Calculated properties

At the HSE06 ΔSCF on r²SCAN+rVV10 geometries level, a surface O atom (bonded to Si, and to Zr of the adsorbate; 0.4 Å below the adsorbate-free surface's top heavy atom) beside reacted Zr(NEtMe)4 (split into C9H24N3Zr (on O and Si) and C3H8N (on Si)) on dried amorphous SiO2, with strained, exposed Si and 1.4 free OH per nm² (coverage 0.69 per nm²) (remark: its lab check passed, but had no case like this; one small patch, and a learned potential made the glass; the surface is metastable, as it has a lower form; other products may be lower) shows a core-level O 1s binding energy (from the vacuum level of the adsorbate-free surface, calibrated to one measured line) of 535.34 eV and a core-level O 1s binding-energy shift (relative to the substrate's own line) of -2.82 eV.